DFT results

optB88-vdW predicts that Ba substituting for La in La2AuIn8 in P4/mmm (1 in 8) (remark: doubtful: it includes the strain energy of another functional's geometry) has a substitutional energy of 0.4 eV.
HSE06 gives a Lu$_\text{Y}$ center (site 1 of 3) in hexagonal Y$_{7}$Rh$_{3}$ in P6$_{3}$mc (1 in 28) a substitutional energy of -0.1 eV.
vdW-DF-C09 predicts that a Mo$_\text{Ta}$ center in monoclinic Y$_{2}$TaNbO$_{8}$ in Cm (1 in 4) (remark: doubtful: it includes the strain energy of another functional's geometry) has a substitutional energy of 4.0 eV.
MACE-MPA-0 (machine-learned potential) gives a Sb$_\text{P}$ center (3-fold site) in hexagonal Mg$_{2}$LaZnP$_{3}$ in P6$_{3}$/mmc (1 in 18) a substitutional energy of 0.9 eV.